N5Ta3 (Cmcm), Ta self-interstitial by HSE06 → trap level E_t − E_v (5+/4+) 1.58 eV, trap depth E_c − E_t (5+/4+) 0.66 eV, trap level E_t − E_v (4+/3+) 1.81 eV, trap depth E_c − E_t (4+/3+) 0.42 eV, trap level E_t − E_v (3+/+) 2.00 eV, trap depth E_c − E_t (3+/+) 0.24 eV
Ge3Se2Te (P3m1), Se monovacancy, Wyckoff position 1c at (2/3, 1/3, 0.12) by DD-RSH-CAM (remark: further charges may be stable) → trap level E_t − E_v (2+/0) 0.42 eV, trap depth E_c − E_t (2+/0) 0.13 eV
Li2Ag4P6O18·2H2O(101) surface (P-1), H-terminated, with a half-occupied layer of O, Li, AgH, O and O beneath, from the bulk band edges by r²SCAN → CBM depth below vacuum 2.52 eV
AsSe3Si (R-3) by r²SCAN+rVV10 → enthalpy of formation -0.28 eV atom⁻¹